ZrCoZn (space group Cmcm), uniaxial strain ∥ [001]: +0.8%
functional: r²SCAN
longest Zr–neighbour distance in the first coordination sphere: 3.337 Å
mean lateral strain ε_lat: -0.249 %